Computed values

Formula	Symmetry	System	expt.	Functional	Remark	Result
LiNbO3-type ZnTiO₃	R3c	vanadium substitutional on Ti	-	the study of a defect in HSE06 (with r2SCAN's lattice and size correction)	-	depth of the defect donor level from the conduction band edge (HSE06 hybrid functional) 2.53 eV; defect acceptor ionization energy E_A − E_V calculated with HSE06 2.73 eV; deepest defect transition level measured from the nearer of the VBM and CBM (HSE06) 2.15 eV
FeCo₄Ni₇	P1̄	(001) facet	-	r2SCAN meta-GGA	-	r²SCAN adsorption energy of H₂O -0.54 eV; r²SCAN adsorption energy of NH₃ -0.85 eV; r2SCAN adsorption energy difference (H₂O minus NH₃) 0.319 eV
pirquitasite (Ag₂ZnSnS₄)	I4̄	-	density = 4.822 g/cm³ (pirquitasite, X-ray density, natural mineral)	r2SCAN meta-GGA	-	ρ_calc 4.77 g/cm3; energy above the convex hull of competing phases -12 meV per atom; cohesive energy of the solid 3.27 eV per atom
Ca₄Bi₂O	I4/mmm	N substitutional on O (N_O)	-	the study of a defect (r2SCAN+rVV10, against HSE06's band edges)	-	defect formation energy at mid-gap under the most favorable growth conditions -0.38 eV; E_form (lowest-energy defect site, midgap E_F, growth conditions favouring the defect) -0.38 eV
Zn₂Ta₂O₇	C2/m	(021) facet, atoms: as cut	-	DD-RSH-CAM, as a correction to r2SCAN	-	E_vac − E_VBM (DD-RSH-CAM) 10.90 eV; depth of the DD-RSH-CAM conduction band minimum below the vacuum level 4.09 eV
NiSeO₄	Cmcm	-	-	r2SCAN+U+rVV10	-	modulus of rigidity 51 GPa; Young's modulus E 129 GPa
ThFeAsN	P4/nmm	Mg in an interstitial position (Mgᵢ)	-	r2SCAN meta-GGA	-	total magnetic moment of the cell with one extra Mg atom relative to the pristine cell 2 μ_B
La5YS8	I-4	-	-	r2SCAN+rVV10	-	formation energy from the elements -2.5 eV per atom
Mn3Al10	P63/mmc	(10-10) surface	-	r2SCAN meta-GGA	-	WF 4.5 eV
CdIn₂SnAs₄	I4̄2m	-	-	r2SCAN+rVV10	70% if the elements aren't told apart	fractional area of the dominant set of symmetry-equivalent faces on the Wulff polyhedron 48 %
Y₂PtGa₃	Cm	-	-	r2SCAN meta-GGA	-	ρ_calc 8.12 g/cm3; energy above the convex hull of competing phases 26 meV per atom; cohesive energy of the solid 4.70 eV per atom; DOS at E_F 0.39 per eV per atom
Hf₃Cu₄Si₄	Immm	-	-	r2SCAN meta-GGA	-	net spin moment 0.0 μ_B/atom
ScRhTe	F4̄3m	-	-	r2SCAN meta-GGA	-	bulk modulus B_0 121 GPa
TmAuSn	F-43m	-	-	r2SCAN meta-GGA	-	formation energy from the elements -1.0 eV per atom
Hg8Cd3IrTe8S4	Cm	-	-	r2SCAN+rVV10	-	computed VBM–CBM gap 0.0 eV
TeSe	P3₁21	-	-	r2SCAN+rVV10	-	formation energy from the elements 0.0 eV per atom
InGa2As3	Cc	-	-	r2SCAN+rVV10	-	modulus of rigidity 40 GPa; Young's modulus E 100 GPa
BeCdSi2P4	I-4	-	-	HSE06 hybrid DFT	-	net spin moment 0.0 μ_B/atom
Cd3ZnO4	Pmn21	-	-	r2SCAN meta-GGA	-	bulk modulus B_0 116 GPa
tetragonal NdVO₄	-	-	-	r2SCAN+rVV10	-	ρ_calc 4.98 g/cm3; energy above the convex hull of competing phases -232 meV per atom
In₂SeS₂	Cc	-	-	DD-r2SCANH with spin-orbit coupling	-	smallest vertical gap relative to the band gap E_g, both from DD-r2SCANH 0.00 eV
Sr₃Sc₄O₉	R3	-	-	HSE06 with spin-orbit coupling where it matters, over all directions	-	electron band mass 0.81 m0
LaZrTa₃O₁₁	P6₃22	-	-	r2SCAN+rVV10	-	computed E_g^dir 4.31 eV
Ba₃SnN	P4/mmm	-	-	HSE06 hybrid DFT	-	computed VBM–CBM gap 0.0 eV